Computed values

DFT (r2SCAN) gives PbBi2RuO6 [Pmm2, No. 25] an E_form of -0.96 eV/atom.

DFT (PBE) gives PbSi4C3Ge2 [I-4m2, No. 119] an E_form of 0.55 eV/atom.

DFT (PBEsol) predicts that Ag2Bi [P6/mmm, No. 191] has an E_form of 0.15 eV/atom.

DFT (PBE) gives GaAlN2 [P3m1, No. 156] (remark: doubtful: it includes the strain energy of another functional's geometry) an E_form of -0.93 eV/atom.

rev-vdW-DF2 gives WReSe4 [P-6m2, No. 187] an E_form of -0.31 eV/atom.

DFT (PBEsol) gives In2Ga4AlP7 [Imm2, No. 44] an E_form of -0.35 eV/atom.

DFT (r2SCAN) predicts that spinel ZnSc2O4 has an E_form of -3.19 eV/atom.

DFT (PBE) predicts that Li2BiNbO6 [R3] (remark: doubtful: it includes the strain energy of another functional's geometry) has an E_form of -1.81 eV/atom.

rSCAN predicts that Hf2Zr2CN2 [R3m] (remark: doubtful: it includes the strain energy of another functional's geometry) has an E_form of -1.45 eV/atom.

PBE+D3(BJ) gives ZnSnS3 [R3c, No. 161] an E_form of -0.53 eV/atom.

revPBE+D3(BJ) gives Sn3Ge3N8 [R3, No. 146] an E_form of 0.15 eV/atom.

vdW-DF2 predicts that MnHg3 [P4/mmm, No. 123] (remark: doubtful: it includes the strain energy of another functional's geometry) has an E_form of 0.39 eV/atom.

DFT (PBE) predicts that AgOsCa2O6 [Fm-3m] has an E_form of -1.40 eV/atom.

TPSS predicts that AgSbV2O6 [R3, No. 146] (remark: doubtful: it includes the strain energy of another functional's geometry) has an E_form of -1.70 eV/atom.

DFT (PBEsol) gives V2FeNiS2 [Pm, No. 6] (remark: doubtful: it includes the strain energy of another functional's geometry) an E_form of -0.45 eV/atom.

PET-MAD-S 1.6 (machine-learned potential) predicts that Cd4Hg3SeTe6 [R3m] has an E_form of -0.44 eV/atom.

MACE-MPA-0+D3(BJ) (machine-learned potential) predicts that LiAgO [I4/mmm, No. 139] has an E_form of -1.13 eV/atom.

DFT (r2SCAN) predicts that SnMoSe4 [P2/m, No. 10] (remark: doubtful: it includes the strain energy of another functional's geometry) has an E_form of -0.37 eV/atom.

PBE+U gives YCo3B4O12 [R32, No. 155] an E_form of -2.37 eV/atom.

WC predicts that Ta3WS8 [Cmmm] (remark: doubtful: it includes the strain energy of another functional's geometry) has an E_form of -0.83 eV/atom.

MACE-MPA-0+D3(BJ) (machine-learned potential) gives ZrSnS4 [P3m1, No. 156] an E_form of -1.09 eV/atom.

PW91 gives Sn2CSi [P-4m2, No. 115] an E_form of 0.66 eV/atom.

WC predicts that CuPt-ordered Ga2PAs [R3m] has an E_form of -0.35 eV/atom.

DFT (PBEsol) predicts that ZrTiTa4Si12 [P2, No. 3] has an E_form of -0.62 eV/atom.

DFT (PBE) gives Cs2SnCl3I3 [R3m] an E_form of -1.47 eV/atom.

DFT (r2SCAN) gives Pb3SnTi2O9 [Pm, No. 6] (remark: doubtful: it includes the strain energy of another functional's geometry) an E_form of -2.25 eV/atom.

DFT (PBE) predicts that La4N3F3 [P2/m, No. 10] has an E_form of -2.33 eV/atom.

DFT (PBEsol) predicts that Cs2ReCl6 [Fm-3m, No. 225] has an E_form of -1.39 eV/atom.

SevenNet-0 (machine-learned potential) gives Ag6InSn [P4/mmm, No. 123] an E_form of -0.04 eV/atom.

DFT (r2SCAN) gives CdSnO3 [R32, No. 155] an E_form of -1.60 eV/atom.

DFT (PBEsol) gives CaLa2Zr [P-3m1, No. 164] an E_form of 0.16 eV/atom.

MS2 predicts that MoSeTe [P-6m2, No. 187] (remark: doubtful: it includes the strain energy of another functional's geometry) has an E_form of -0.48 eV/atom.